How well do first-principles methods describe Y2Si4CN6 (P21/c)?

Density. Calculations give 4.23 g/cm³ with r²SCAN. Experiment gives 4.23 g/cm³ (X-ray density).